DFT results

rhombohedral Co₃CrNb₂ (space group R3̄m) was studied in r²SCAN, where its volume equals 13 Å³ per atom.